We ran r2SCAN ΔSCF on r2SCAN+rVV10 geometries on a surface W atom (bonded to 10 W, and to I of the adsorbate; level with the adsorbate-free surface's top heavy atom; one of 4 alike) beside reacted SiH2I2 (split into SiH2 (on W) and 2 × I (on W)) on bare W(110) (coverage 0.88 per nm²) (remark: its lab check passed, but had no case like this; other products may be lower) and found that its W 4f7/2 BE (vs. E_F, one-point calibration to experiment) is 31.19 eV, its W 4f7/2 core-level shift with respect to the substrate line is -0.20 eV, its W 4f7/2 BE shift from the substrate line (initial-state part only) is -0.04 eV and its final-state contribution to the W 4f7/2 core-level shift relative to the substrate peak is -0.16 eV.